DFT results

formula & system & functional & remark & result \\
\hline
the reaction CCCC* → 2 C2* on Ir(211) & - & rev-vdW-DF2 & this method missed its lab check & activation barrier relative to the adsorbed reactant 0.73 eV \\
pristine (010) facet of Pnma NiSi (smallest lattice constant b) & N atom (in C3H10AlN; bonded to 3 C and Al) of reacted AlH3(NMe3) (split into C3H11AlN (on Ni and Si) and H (on Si)), surface coverage 0.89 nm⁻² & RPBE ΔSCF on r²SCAN+rVV10 geometries & not checked against measurements; the thin slab distorts; the surface is metastable, as it has a lower form; other products may be lower; the hole is probably overscreened in this small cell & core-level N 1s binding-energy shift (relative to N bonded to 3 C and Al in gaseous AlH3(NMe3), after adding the adsorbate-free surface's work function) -0.56 eV \\
gas-phase reaction TiCl4 → TiCl3 + Cl & - & a collision-limit estimate on ωB97M(2)//PBE0-D3(BJ) with Lindemann falloff & not checked against measurements & log10(k_max / s⁻¹) at 300 °C in 100 Pa N2, with k_max an upper bound on the rate constant -17.9 \\
oxygen interstitial impurity at the Σ75 asymmetric boundary in bcc tungsten ((3 -4 0)/(2 -11 10), 52.2° misorientation) & site ranked 15 of 117 by stability with a machine-learned interatomic potential (1 = most stable), 0.66 solute atoms/nm² & PBEsol + Landauer transport & the same calculation in r2SCAN missed its lab check on pure metals' clean boundaries & ΔγGB (specific resistance change from the clean GB) 0.013 fΩ m²; resistance-area product 1.49 fΩ m²; electron reflection coefficient R (mean), (3 -4 0) side incidence 56.8 %; electron reflection coefficient R (mean), (2 -11 10) side incidence 57.4 %; conductance per area from the Landauer formula 0.3832 ×10¹⁵ S/m² \\
amorphous multicomponent oxide with In, Ga and Zn cations in a mole ratio of 1:4:1 & Ga atom (neighbours O at 1.81, 1.88, 1.93 and 1.95 Å; H at 2.13 Å; nearest metal Ga at 2.86 Å; 2.13 Å from the defect) at interstitial H (charge 0; as H on metal; nearest metals Zn at 1.7 Å, Ga at 2.1 Å, Ga at 2.6 Å, Ga at 2.7 Å and Ga at 3.1 Å) & r2SCAN & a learned potential made the glass; this form is never the stable one in HSE06 & s-projected atomic spin population (PAW sphere) -0.005 electrons; atomic p spin population (PAW sphere) -0.004 electrons; d contribution to the atomic spin moment inside the PAW sphere 0.007 electrons \\
Ag at the Cu(111)/α-Al2O3(0001) coincidence interface with Al-terminated α-Al2O3 & 0.72 nm² of interface per solute atom, surface cell ratio 13:4, relative rotation 13.9°, residual Al2O3 strain -4.2% / -4.2% & RPBE & the same calculation in r2SCAN missed its lab check; an idealized interface, with no sites tried inside the Al2O3; the cell's two interfaces act on each other across the thin layer; the fracture surfaces are metastable & Rice-Wang ΔW_sep per solute, solute retained on the cleaved Cu surface (< 0 embrittling) -0.34 eV \\
ligand exchange [Sr(H2O)9]²⁺ + C5H7O2⁻ ⇄ [Sr(C5H7O2)(H2O)6]⁺ + 3 H2O in aqueous medium & ligand, in any protonation state: acetylacetonate & ωB97M-V/C-PCM//B3LYP-D4 with no outer waters & the same calculation in ωB97M-V/SMD missed its lab check & log10 of the stability constant at 25 °C 10.1 \\
interstitial H in amorphous Ga-Zn oxide (Ga:Zn = 1:5) & 150-atom sample no. 7, Fermi level at the conduction band minimum, against ½H2 & HSE06 (relaxed in HSE06) & a learned potential made the glass; not checked against measurements & minimum formation energy among the sites for charge +1 -0.95 eV; defect formation energy at the lowest-energy site (q = -1, only the hydride counted for q = -1) 0.33 eV \\
reaction Ru(Me-amd)2(CO)2* → Ru(Me-amd)(CO)2* + Me-amd* on Ru(0001) precovered with 10.1 H per nm² & 1.59 nm² cell, Me-amd: N,N'-dimethylacetamidinate & optB88-vdW//rev-vdW-DF2 & the same calculation in rev-vdW-DF2 missed its lab check on clean surfaces' barriers; the search may have missed a lower arrangement of the layer; DFT didn't follow the whole path & activation barrier relative to the adsorbed reactant 0.24 eV; TS energy vs. gas-phase reactant -2.64 eV \\
the gas-phase reaction WF4 → WF3 + F & - & rev-vdW-DF2//PBE0-D3(BJ) & - & ΔH_rxn at 298 K 569.5 kJ/mol \\
TaCl3 adsorbed on the Al-terminated Al3Ta(110) surface & - & optB88-vdW//rev-vdW-DF2 & the same calculation in rev-vdW-DF2 missed its lab check & chemisorption or physisorption energy (negative if bound) -3.91 eV; E_f [reference phases: Ta(s), HCl(g), H2(g)] -4.10 eV \\
the reaction HCl* + O* → OH* + Cl* on Al/Co-terminated CoAl(110) & - & RPBE//rev-vdW-DF2 & not checked against measurements & reaction energy with each species adsorbed separately -1.02 eV \\